Computed values

* Hg3K4MoS8 (space group P2, #3): r²SCAN+rVV10 calculated density 4.27 g/cm3, energy of cohesion 3.10 eV per atom
* Ge2Pt2Rb (space group Fmmm, #69): r²SCAN heat of formation -0.49 eV per atom
* AgGdHg22Mg8Te32 (space group Cm, #8): HSE computed bandgap 0.89 eV
* TaNbC2 (space group P63/mmc): r²SCAN shear modulus G 218 GPa, E 535 GPa
* α-quartz O2Si, He in an interstitial position (He_i): GGA-PBEsol binding energy Eb of one inserted He atom -0.39 eV, relaxation volume Ω_rel of an interstitial helium atom 7.6 Å^3, change in the cell's net magnetic moment due to a single helium interstitial 0.00 μB
* LiMgRhSn (space group F-43m, #216): r²SCAN heat of formation -0.55 eV per atom
* ordered Na3Sb0.5P0.5 (space group I41/amd, #141), (111) surface plane: r²SCAN (remark: perhaps lowered by a distortion) surface energy per unit area 0.39 J m-2
* FePd3 (space group P-3m1): r²SCAN shear modulus G 44 GPa, E 121 GPa
* LiSrLa3ZnSb2O12 (space group P21): r²SCAN shear modulus G 60 GPa, E 154 GPa
* Mg3BN3 (space group P63/mmc): r²SCAN, with faces that a learned potential relaxed and DFT didn't formation energy of a 5 nm nanoparticle from MLIP-relaxed slabs (no DFT relaxation) -0.907 eV per atom
* BInLi2S4 (space group Pc, #7): HSE cell volume per atom 18.8 Å3/atom
* Ti2GaGeSbTe (space group P-4m2): r²SCAN magnetic moment per atom 0.00 Bohr magnetons per atom
* Ag3GaKO12Ta3 (space group R-3m, #166), (11-23) surface plane: r²SCAN (remark: perhaps lowered by a distortion) surface energy per unit area 0.35 J m-2
* AcNbO8Th2 (space group I-42m, #121): r²SCAN heat of formation -3.71 eV per atom
* Be61La4Si6 (space group P321, #150): r²SCAN energy above the lowest-energy combination of other phases 34 meV/atom, energy of cohesion 3.97 eV per atom, DOS at the Fermi level 0.13 per eV per atom
* CrAs (space group P63/mmc), (20-21) surface: r²SCAN E_vac − EF 4.77 eV